First-principles data

When Ga5AlP5As (space group P3m1) is calculated with GGA-PBEsol, the energy of formation is -0.4 eV/atom.

We ran WC on zinc-blende CdS (space group F-43m) (+1% biaxial strain in the (110) plane, other dimensions held) and found that its energy relative to the unstrained cell is 1.778 meV/atom and its mean in-plane stress, positive in tension is 1.345 GPa.